DFT results

HSE06 hybrid DFT run on AgCaAsO4 (#82) finished: V/N = 17.8 Å³ per atom
DFT (PBEsol) run on ordered BeZn1.5Cd0.5SeTe2 (#5) finished: lowest zone-center optical phonon frequency (negative if imaginary) = 43.77 cm^-1